Formula & System & Functional & Wiberg index of the scissile Si–H bond to the leaving group & Central Si atomic charge (IAO) [e] & IAO charge q(H) of the leaving atom [e] & WBI(Si–O, forming) \\
\hline
first transition state in the aqueous oxidation of the Si-H bond of Si(SiH3)(OH)2-H (a cluster model of silicon) by H2O2 with F⁻ & 3 further explicit waters, etchant at 1 mol/L, its parts already together, multistep oxidation; at this point: Si-O forms and 2 H transfers & ωB97M-V/SMD//B3LYP-D4 & 0.84 & 1.25 & -0.22 & 0.10 \\